First-principles data

brownmillerite GaMnCa₂O₅ (1 0 1) (space group Ima2) by DFT (r2SCAN) -> surface energy 1.31 J/m2
Zn₃IrBa (1 1 0) (space group Imma) by r2SCAN+rVV10 (remark: perhaps lowered by a distortion) -> surface energy 1.19 J/m2
GaMg₂SbN₄ (0 0 1) (space group Pmn2₁) by DFT (r2SCAN) (remark: may be polar) -> surface energy 1.51 J/m2
Lu17Al6TcO36 (space group P1), (-111) surface by DFT (r2SCAN) -> surface energy 1.69 J/m2
Ag3GeTe4 (space group I-42m), (001) surface by r2SCAN+rVV10 -> surface energy 0.42 J/m2
Y₁₅MoO₃₂ (2 0 -1) (space group Cm) by DFT (r2SCAN) -> surface energy 0.82 J/m2
Au₃CaLi₂ (10-11) (space group P6₃/mmc), different surface termination by DFT (r2SCAN) -> surface energy 0.78 J/m2
Al₃Hf₅C (21-32) (space group P6₃/mcm) by DFT (r2SCAN) -> surface energy 2.14 J/m2
AlFe₈TaZr₂ (10-11) (space group R3m) by DFT (r2SCAN) -> surface energy 2.36 J/m2
ZnMg₂SeS₂ (0 1 0) (space group Cmc2₁) by DFT (r2SCAN) -> surface energy 0.54 J/m2
Ir₂LaO₆ (2-1-12) (space group P-31m) by DFT (r2SCAN) -> surface energy 1.21 J/m2
Sc₂CaO₄ (1 0 0) (space group Pnma) by DFT (r2SCAN) -> surface energy 1.33 J/m2
In₄HgTe₃ (0 1 0) (space group P2/c) by r2SCAN+rVV10 -> surface energy 0.40 J/m2
Gd₅Si₂BO₁₃ (1 1 -1) (space group Pm) by DFT (r2SCAN) -> surface energy 1.45 J/m2
Ni₅SiB (1 1 2) (space group P4/nbm), NM calculation by DFT (r2SCAN) -> surface energy 2.46 J/m2
Al₂AuNb (2 1 2) (space group P4/mmm) by DFT (r2SCAN) -> surface energy 1.91 J/m2